First-principles data

PBEsol predicts that CoWP [Pnma] has an electronic density of states near the Fermi level (within about 0.4 eV) of 0.640 states/eV per atom.
PBEsol gives W$_{2}$MoC$_{3}$ [P$\bar{6}$m2] an electronic density of states near the Fermi level (within about 0.4 eV) of 0.183 states/eV per atom.
PBE predicts that Y$_{3}$Hf$_{3}$CoHg$_{2}$ [Amm2] has an electronic density of states near the Fermi level (within about 0.4 eV) of 1.131 states/eV per atom.
LDA predicts that Ti$_{3}$C$_{2}$Ge MAX phase has an electronic density of states near the Fermi level (within about 0.4 eV) of 0.309 states/eV per atom.